DFT results

Calculations on Sr3YBiSe3 (space group I-43m) with r2SCAN meta-GGA yield an enthalpy of formation of -2.02 eV/atom.